With PBEsol, we obtain for body-centered cubic Rb (+0.8% biaxial strain in the (111) plane) a phonon-limited resistivity at 300 K of 14.7 μΩ cm. In experiments on unstrained Rb (bcc, Im-3m), the resistivity is 13.1 μΩ cm (298 K).
Calculations on HfTaN2 in P-6m2, #187 with r2SCAN yield a phonon-limited resistivity at 300 K of 28.9 μΩ cm.
Calculations on hexagonal close-packed Y with PBEsol yield a phonon-limited resistivity at 300 K of 50.9 μΩ cm. Experiment gives it a resistivity of 58.5 μΩ cm (293 K).
With r2SCAN, we obtain for ZrVB2 in P4/mmm, #123 a phonon-limited resistivity at 300 K of 11.0 μΩ cm.
With PBEsol, we obtain for hexagonal WC (-2.4% uniaxial strain along [0001]) a phonon-limited resistivity at 300 K of 9.8 μΩ cm. In experiments on unstrained WC (P-6m2), the resistivity is 19 μΩ cm.
Calculations on C54-TiSi2 (-0.75% uniaxial strain along [010]) with PBEsol yield a phonon-limited resistivity at 300 K of 10.6 μΩ cm. Experimentally, unstrained TiSi2 (Fddd) has a resistivity of 18 μΩ cm (298 K).
Calculations on AlB2-type VB2 in P6/mmm, #191 with r2SCAN yield a phonon-limited resistivity at 300 K of 8.2 μΩ cm. In experiments on it, the resistivity is 13 μΩ cm.
With PBEsol, we obtain for TaWCo6 in P-6m2, #187 a phonon-limited resistivity at 300 K of 14.8 μΩ cm.
With PBEsol, we obtain for Be in P6_3/mmc, #194 a phonon-limited resistivity at 300 K of 3.5 μΩ cm. In the lab, it shows a resistivity of 4 μΩ cm (hexagonal).
With PBEsol, we obtain for AlIrAgCu in P3m1, #156 (on the lattice of RuIrAgCu) a phonon-limited resistivity at 300 K of 12.9 μΩ cm.
Calculations on Y2C in R-3m (at 3 GPa) with PBEsol yield a phonon-limited resistivity at 300 K of 48.7 μΩ cm. In the lab, Y2C (R-3m) at ambient pressure shows a resistivity of 446 μΩ cm (293 K).
With PBEsol, we obtain for TiWRuC in P6_3mc, #186 a phonon-limited resistivity at 300 K of 36.8 μΩ cm.
Calculations on NaAg2 in Fd-3m (+1.5% biaxial strain in the (001) plane, other dimensions held) with PBEsol yield a phonon-limited resistivity at 300 K of 5.8 μΩ cm.
With r2SCAN, we obtain for NaTl-type LiAl (at 20 GPa) (remark: doubtful) a phonon-limited resistivity at 300 K of 29.1 μΩ cm. Experiment gives LiAl (NaTl type, Fd-3m) at ambient pressure a resistivity of 10 μΩ cm (approximate value).
Calculations on fcc Ca in Fm-3m with PBEsol yield a phonon-limited resistivity at 300 K of 9.7 μΩ cm. Measurements on it find a resistivity of 3.6 μΩ cm (fcc, 295 K).
Calculations on ordered AlSb0.5P0.5 in R-3m, #166 with PBEsol yield a phonon-limited resistivity at 300 K of 18.5 μΩ cm.